First-principles data

According to DFT (r2SCAN), Hf2MoCo (space group P4/mmm) has a first-neighbor distance r(Hf–Co) of 2.79 angstrom and a first-neighbor distance r(Hf–Mo) of 2.83 angstrom. At the DFT (r2SCAN) level, PbHClF2 (space group P21/m) shows a first-neighbor distance r(H–F) of 1.00 angstrom, a first-neighbor distance r(Pb–F) of 2.60 angstrom and a first-neighbor distance r(Pb–Cl) of 2.90 angstrom. According to DFT (r2SCAN), MoPd5Pt2 (space group Pbam) has a first-neighbor distance r(Pd–Pt) of 2.70 angstrom, a first-neighbor distance r(Mo–Pd) of 2.71 angstrom, a first-neighbor distance r(Mo–Pt) of 2.71 angstrom and a nearest-neighbour spacing d(Pd–Pd) of 2.73 angstrom. At the DFT (r2SCAN) level, SnTi3Hf3 (space group P63/m) shows a nearest-neighbour spacing d(Ti–Ti) of 2.81 angstrom and a first-neighbor distance r(Hf–Sn) of 2.93 angstrom.